DFT results

Compound	Symmetry	Functional	Magnetic moment [μB/atom]
Sb(NH2)S	Immm	HSE06+D3	0.00
SrPd2Ag3	Imm2	r2SCAN meta-GGA	0.00
KLaS2	#194	r²SCAN+rVV10	0.00
Cs2LiGaF6	Fm-3m	r2SCAN meta-GGA	0.00
Na3AgO2	#72	r2SCAN meta-GGA	0.00
PdBrF	#13	optB86b-vdW	0.00
BaPdSn2Bi	#107	r2SCAN meta-GGA	0.00
YBi3O6	#31	r2SCAN meta-GGA	0.00
AgCu2NbSe4	P-42m	r2SCAN meta-GGA	0.00
C15 ScIr2	#227	r2SCAN meta-GGA	0.00
FeB-type YNi	Pnma	r2SCAN meta-GGA	0.00
WNi3Si4	#146	r2SCAN meta-GGA	0.00
CsAlS2	C2/c	r²SCAN+rVV10	0.00
CaBeSiO4	#82	r2SCAN meta-GGA	0.00
Zn3SbBr3	#160	r²SCAN+rVV10	0.00
K3NaF4	#166	r2SCAN meta-GGA	0.00
In2Se3	R3m	r²SCAN+rVV10	0.00
Li2AgSb	#225	HSE06 hybrid DFT	0.00
Sn3Sb2Te3	#123	DFT (PBE)	0.00
KGe2Br5	I4/mcm	r²SCAN+rVV10	0.00
Na2HgO2	#139	r2SCAN meta-GGA	0.00
BaPbAlTaO6	#216	r2SCAN meta-GGA	0.00
LaCu6P2	P4/mmm	r2SCAN meta-GGA	0.00
TlPaOBr4	#12	r²SCAN+rVV10	0.00